{"formula": "trigonal CGe2Si", "sg": "P3m1, No. 156", "case": "at 12 gigapascals", "xc": "LDA", "theoretical band gap [eV]": 0.00}
{"formula": "cubic AgLi3", "sg": "Fm-3m, No. 225", "xc": "PBE", "theoretical band gap [eV]": 0.00}